| Crystal | System | Functional | Remark | Result |
|---|---|---|---|---|
| orthorhombic (Pca2_1) Hf0.5Zr0.5O2(001) ferroelectric capacitor with O-terminated IrO2(100) electrodes at zero bias | 4 cation planes thick, ordered alloy, rutile IrO2 strained to fit the film, abrupt single-domain model, polarization counted from cubic fluorite, polarity named as it started, at the interface that the polarization points toward | r2SCAN+rVV10 | not checked against measurements; the film distorted out of its phase; the film reconstructed here | interfacial Zr–O contact density (Zr in the film, O in the electrode) 6.3 per nm²; closest Zr(film)···O(electrode) contact 2.10 Å; mean contact distance d(Zr_film–O_electrode) 2.36 Å; interfacial Hf–Ir contact density (Hf in the film, Ir in the electrode) 6.3 per nm²; closest Hf(film)···Ir(electrode) contact 2.70 Å; mean contact distance d(Hf_film–Ir_electrode) 3.26 Å |
| zero-bias (short-circuit) FE-Hf0.5Zr0.5O2(001) (Pca2_1) capacitor with two VO2-terminated SrVO3(001) contacts | 8 cation planes thick, ordered alloy, cubic perovskite SrVO3 strained to fit the film, abrupt single-domain model, polarization counted from cubic fluorite, at the interface that the polarization points away from | r2SCAN+rVV10 | not checked against measurements; the electrode is strained by up to 6.8%; an electrode reconstructed | interfacial Zr–O contact density (Zr in the film, O in the electrode) 3.8 per nm²; closest Zr(film)···O(electrode) contact 2.47 Å; mean contact distance d(Zr_film–O_electrode) 2.47 Å; interfacial Zr–V contact density (Zr in the film, V in the electrode) 11.4 per nm²; closest Zr(film)···V(electrode) contact 3.26 Å; average length of interfacial contacts between Zr atoms of the film and V atoms of the electrode 3.58 Å |